| crystal | system | functional | remark | isotropic hf interaction constant a of ⁶⁹Ga [MHz] | ⁶⁹Ga anisotropic hyperfine parameter b (A∥ = a + 2b) [MHz] |
|---|---|---|---|---|---|
| wurtzite GaN | silver-for-gallium substitution, charge 0, spin 1, about Cs symmetry, nucleus: Ga with 4 N at 1.94 to 1.95 Å, 1.94 Å from the atom with the most spin, mean of 2 alike, the lower in axial coupling's size of 2 such | r²SCAN on HSE06 geometries | the isotropic part lacks core polarization; in a test radical the isotropic part was over 25% off the all-electron value | -32.3 | -0.43 |